Simulation summary

HSE12s run on Ti3ZnN2 [P63/mmc], neutral Zn vacancy, 48-atom cell finished: DOS near EF (about ±0.4 eV) = 0.421 states/eV per atom
HSEsol run on ordered Ba0.25Ca0.75Al2 [P3m1], neutral missing Ca atom (V_{Ca}) (next to 12 Al and 4 Ca), 36-site supercell finished: DOS near EF (about ±0.4 eV) = 0.418 states/eV per atom
r2SCAN+D3(BJ)-ATM run on RhZn7 [Fm-3m] finished: DOS near EF (about ±0.4 eV) = 0.323 states/eV per atom
r2SCAN meta-GGA run on Al6Pd5 [C2/m], neutral missing Pd atom (V_{Pd}) (site 1 of 3), 33-site supercell finished: DOS near EF (about ±0.4 eV) = 0.286 states/eV per atom
HSE06 hybrid DFT run on Hf3Ni2Ge3 [Cmcm] finished: DOS near EF (about ±0.4 eV) = 0.369 states/eV per atom, G_VRH = 89.30 GPa, aggregate Young's modulus Y (VRH) = 227.1 GPa, ν (Hill average) = 0.272
r2SCAN meta-GGA run on Fe2NiPt [I4/mmm], neutral missing Fe atom (V_{Fe}), 32-site supercell finished: DOS near EF (about ±0.4 eV) = 0.595 states/eV per atom, DOS spin polarization near EF = -58.05 %, largest single-site spin moment (m_max) = 3.271 μB
DFT-LDA run on Pt9Sc2Ti [P4/mmm] finished: DOS near EF (about ±0.4 eV) = 0.520 states/eV per atom
AM05 run on Al6La2Pd5Pt3 [Pm] finished: DOS near EF (about ±0.4 eV) = 0.481 states/eV per atom
r2SCAN meta-GGA run on Al3As8B4In [Cm], S-for-As substitution (S_{As}) (site 6 of 8), substitution level 1/24 finished: DOS near EF (about ±0.4 eV) = 0.104 states/eV per atom
HSE06 hybrid DFT run on PdSrZn [Pnma] finished: DOS near EF (about ±0.4 eV) = 0.349 states/eV per atom
r2SCAN+SOC run on Cu2PdY3 [P4/mmm], neutral missing Cu atom (V_{Cu}), 24-site supercell finished: DOS near EF (about ±0.4 eV) = 0.714 states/eV per atom
GGA-PBEsol run on δ-NW, Re-for-W substitution (Re_{W}), substitution level 1/18 finished: DOS near EF (about ±0.4 eV) = 0.447 states/eV per atom
r2SCAN+SOC run on Ba2Ga3Al [Fmmm] finished: DOS near EF (about ±0.4 eV) = 0.553 states/eV per atom
HSE06 hybrid DFT run on C5NbSi3W [P3m1], neutral missing Si atom (V_{Si}) (site 3 of 3), 40-site supercell finished: DOS near EF (about ±0.4 eV) = 0.249 states/eV per atom
GGA-PBEsol run on Co3NiPd4 [P-6m2], Ag-for-Pd substitution (Ag_{Pd}) (site 2 of 2), with 2.78% silver finished: DOS near EF (about ±0.4 eV) = 1.149 states/eV per atom, DOS spin polarization near EF = -64.97 %, net magnetic moment of the simulation cell (spin only) = 68.22 μB, largest single-site spin moment (m_max) = 2.037 μB
r2SCAN meta-GGA run on Ni8Si [I4/mmm], Fe-for-Ni substitution (Fe_{Ni}) (next to 11 Ni and 1 Si), substitution level 1/24 finished: DOS near EF (about ±0.4 eV) = 0.922 states/eV per atom, DOS spin polarization near EF = -53.95 %, net magnetic moment of the simulation cell (spin only) = 13.67 μB, largest single-site spin moment (m_max) = 3.074 μB
r2SCAN+rVV10 run on BNbPt [Cmcm] finished: DOS near EF (about ±0.4 eV) = 0.378 states/eV per atom
HSE12s run on CaCu6Mg6 [C2/m] finished: DOS near EF (about ±0.4 eV) = 0.339 states/eV per atom
GGA-PBEsol run on MgMo2Si2 [P4/mbm], W substituting for Mo, 1 in 12 finished: DOS near EF (about ±0.4 eV) = 0.265 states/eV per atom
HSEsol run on AgAl9CuTi [P4mm] finished: DOS near EF (about ±0.4 eV) = 0.343 states/eV per atom
DFT-LDA run on AuPd3Te8 [C2/m] finished: DOS near EF (about ±0.4 eV) = 0.515 states/eV per atom
GGA-PBEsol run on SrTaIr [P4/nmm], neutral Sr-on-Ta antisite, 24-atom cell finished: DOS near EF (about ±0.4 eV) = 0.807 states/eV per atom
HSE06+D3(BJ) run on 1T-HfTe2, Sr-for-Hf substitution (Sr_{Hf}), substitution level 1/9 finished: DOS near EF (about ±0.4 eV) = 0.217 states/eV per atom
r2SCAN meta-GGA run on ordered W1.5Mo0.5C [P2/m], neutral missing C atom (V_{C}) (site 3 of 4), 36-site supercell finished: DOS near EF (about ±0.4 eV) = 0.478 states/eV per atom